DFT results

In-Ga-Zn oxide (amorphous, 2:1:1 metal atomic ratio), O atom (neighbours Zn at 1.89 Å (which has 4 O), Zn at 1.96 Å (4 O), In at 2.09 Å (5 O), Zn at 2.19 Å (5 O); 2.5 Å from the defect) at an O vacancy (charge +2; the missing O was bonded to 3 In and 1 Zn; nearest metals In at 2.1 Å, In at 2.4 Å, Zn at 2.5 Å, In at 2.8 Å and Zn at 3.1 Å), 1 eV broadening, energy scale calibrated to ZnO's measured peak
functional: r2SCAN with half a core hole
remark: such values missed their lab check; a learned potential made the glass; includes a lasting rearrangement of the glass
oxygen K-edge absorption peak energy (5th of 5 peaks): 546.8 eV

In-Ga-Zn oxide (amorphous, 1:1:2 metal atomic ratio), O atom (neighbours Ga at 1.86 Å (which has 4 O), Zn at 1.91 Å (4 O), In at 2.13 Å (3 O); 3.41 Å from the defect) at an O vacancy (charge 0; the missing O was bonded to 1 In, 1 Ga and 2 Zn; nearest metals In at 1.5 Å, Zn at 2.2 Å, Zn at 2.3 Å, Ga at 2.7 Å and Zn at 3.5 Å), 1 eV broadening, energy scale calibrated to ZnO's measured peak
functional: LAK with a full core hole on r2SCAN geometries
remark: such values missed their lab check; a learned potential made the glass
oxygen K-edge absorption peak energy (5th of 5 peaks): 545.9 eV

In-Ga-Zn oxide (amorphous, 1:2:1 metal atomic ratio), O atom (neighbours Ga at 1.87 Å (which has 5 O), Ga at 1.88 Å (5 O), Zn at 2.01 Å (5 O)), defect-free, quenched sample 1, 1 eV broadening, energy scale calibrated to ZnO's measured peak
functional: r2SCAN with a full core hole
remark: such values missed their lab check; a learned potential made the glass
oxygen K-edge absorption peak energy (5th of 5 peaks): 545.6 eV

In-Ga-O in the amorphous phase (In:Ga at. ratio 3:1), O atom (neighbours Ga at 1.86 Å (which has 4 O), Ga at 1.92 Å (5 O), In at 2.14 Å (6 O)), defect-free, quenched sample 2, 1 eV broadening, energy scale calibrated to ZnO's measured peak
functional: LAK with a full core hole on r2SCAN geometries
remark: such values missed their lab check; a learned potential made the glass
oxygen K-edge absorption peak energy (5th of 5 peaks): 547.3 eV

In-Ga-Zn oxide (amorphous, 5:1:6 metal atomic ratio), O atom (neighbours Zn at 1.96 Å (which has 4 O), In at 2.02 Å (4 O), In at 2.12 Å (5 O)), defect-free, quenched sample 3, 1 eV broadening, energy scale calibrated to ZnO's measured peak
functional: r2SCAN with half a core hole
remark: such values missed their lab check; a learned potential made the glass
oxygen K-edge absorption peak energy (5th of 5 peaks): 546.2 eV

In-Ga-Zn oxide (amorphous, 1:3:2 metal atomic ratio), O atom (neighbours Ga at 1.84 Å (which has 4 O), In at 2.09 Å (5 O), In at 2.16 Å (6 O)), defect-free, quenched sample 3, 1 eV broadening, energy scale calibrated to ZnO's measured peak
functional: LAK with a full core hole on r2SCAN geometries
remark: such values missed their lab check; a learned potential made the glass
oxygen K-edge absorption peak energy (5th of 6 peaks): 541.9 eV
oxygen K-edge absorption peak energy (6th of 6 peaks): 544.4 eV

am-InGaZnO₄, O atom (neighbours Ga at 1.95 Å (which has 4 O), In at 2.15 Å (5 O), In at 2.20 Å (5 O), In at 2.31 Å (5 O)), defect-free, quenched sample 1, 1 eV broadening, energy scale calibrated to ZnO's measured peak
functional: r2SCAN with half a core hole
remark: such values missed their lab check; a learned potential made the glass
oxygen K-edge absorption peak energy (5th of 5 peaks): 545.2 eV

In-Ga-Zn oxide (amorphous, 1:1:4 metal atomic ratio), O atom (neighbours Ga at 1.88 Å (which has 5 O), Zn at 1.93 Å (4 O), In at 2.06 Å (5 O)), defect-free, quenched sample 1, 1 eV broadening, energy scale calibrated to ZnO's measured peak
functional: r2SCAN with a full core hole
remark: such values missed their lab check; a learned potential made the glass
oxygen K-edge absorption peak energy (5th of 5 peaks): 540.8 eV

In-Ga-Zn oxide (amorphous, 4:1:1 metal atomic ratio), O atom (neighbours In at 2.06 Å (which has 4 O), Ga at 2.14 Å (5 O), In at 2.19 Å (5 O), Zn at 2.28 Å (5 O); 2.59 Å from the defect) at an O vacancy (charge +2; the missing O was bonded to 3 In and 1 Ga; nearest metals In at 2.2 Å, In at 2.4 Å, Ga at 2.6 Å, In at 2.8 Å and In at 3.8 Å), 1 eV broadening, energy scale calibrated to ZnO's measured peak
functional: LAK with a full core hole on r2SCAN geometries
remark: such values missed their lab check; a learned potential made the glass
oxygen K-edge absorption peak energy (5th of 5 peaks): 546.1 eV

In-Ga-O in the amorphous phase (In:Ga at. ratio 1:1), O atom (neighbours Ga at 1.82 Å (which has 4 O), In at 2.08 Å (5 O), In at 2.15 Å (6 O)), defect-free, quenched sample 1, 1 eV broadening, energy scale calibrated to ZnO's measured peak
functional: r2SCAN with half a core hole
remark: such values missed their lab check; a learned potential made the glass
oxygen K-edge absorption peak energy (5th of 5 peaks): 546.0 eV

In-Ga-Zn oxide (amorphous, 1:3:6 metal atomic ratio), O atom (neighbours Ga at 1.84 Å (which has 4 O), Zn at 1.94 Å (5 O), Zn at 2.31 Å (5 O), In at 2.34 Å (6 O)), defect-free, quenched sample 1, 1 eV broadening, energy scale calibrated to ZnO's measured peak
functional: r2SCAN with a full core hole
remark: such values missed their lab check; a learned potential made the glass
oxygen K-edge absorption peak energy (5th of 5 peaks): 543.9 eV

am-In₂O₃, O atom (neighbours In at 2.10 Å (which has 6 O), In at 2.19 Å (6 O), In at 2.19 Å (6 O)), defect-free, quenched sample 4, 1 eV broadening, energy scale calibrated to ZnO's measured peak
functional: LAK with a full core hole on r2SCAN geometries
remark: such values missed their lab check; a learned potential made the glass
oxygen K-edge absorption peak energy (5th of 5 peaks): 547.0 eV

In-Ga-Zn oxide (amorphous, 5:1:3 metal atomic ratio), O atom (neighbours Ga at 1.82 Å (which has 4 O), In at 2.08 Å (5 O), In at 2.18 Å (6 O)), defect-free, quenched sample 3, 1 eV broadening, energy scale calibrated to ZnO's measured peak
functional: r2SCAN with half a core hole
remark: such values missed their lab check; a learned potential made the glass
oxygen K-edge absorption peak energy (5th of 5 peaks): 544.0 eV

In-Ga-Zn oxide (amorphous, 4:2:3 metal atomic ratio), O atom (neighbours Ga at 1.82 Å (which has 4 O), In at 2.06 Å (5 O), In at 2.15 Å (5 O)), defect-free, quenched sample 4, 1 eV broadening, energy scale calibrated to ZnO's measured peak
functional: LAK with a full core hole on r2SCAN geometries
remark: such values missed their lab check; a learned potential made the glass
oxygen K-edge absorption peak energy (5th of 5 peaks): 547.1 eV

amorphous In-Zn oxide (In:Zn = 1:1), O atom (neighbours Zn at 1.87 Å (which has 4 O), Zn at 2.00 Å (4 O), In at 2.23 Å (5 O), In at 2.40 Å (6 O)), defect-free, quenched sample 1, 1 eV broadening, energy scale calibrated to ZnO's measured peak
functional: LAK with a full core hole on r2SCAN geometries
remark: such values missed their lab check; a learned potential made the glass
oxygen K-edge absorption peak energy (5th of 5 peaks): 544.0 eV